Simulation summary

## rankinite (Ca3Si2O7), P_i
the study of a defect (r2SCAN, against HSE06's band edges) results
defect formation enthalpy at mid-gap E_F under the growth conditions most favourable to the defect: 3.29 eV
ΔE_f of the interstitial (E_F at mid-gap, μ of the pure element): 3.25 eV

## příbramite (CuSbSe2) (Pnma)
the study of doping limits (r2SCAN+rVV10, against HSE06's band edges) results
E_C − E_F at the n-type doping limit: 0.48 eV
p-type dopability limit above the valence band edge: -0.31 eV

## Li4GeO4 (Cmcm)
HSE06 results
calculated E_g^dir: 6.19 eV

## (01-12)-oriented BaMg7Zn4O12 surface (P3m1)
r2SCAN results
E_surf: 0.59 J m-2

## Sc3InS6 (R3)
r2SCAN+rVV10 results
K_0: 89 GPa

## GaZrSe (P4/nmm)
r2SCAN+rVV10 results
mass per unit volume: 6.92 g/cm³
energy relative to the most stable decomposition products: 22 meV atom⁻¹
crystal binding energy relative to isolated atoms: 5.01 eV atom⁻¹
DOS at E_F: 0.49 per eV per atom

## W3TeO12 (P1)
r2SCAN+rVV10 results
heat of formation: -2.00 eV atom⁻¹

## orthorhombic LaLuO3
a fit to the RPA's screening (on r2SCAN's bands) results
range-separation parameter: 1.44 Å⁻¹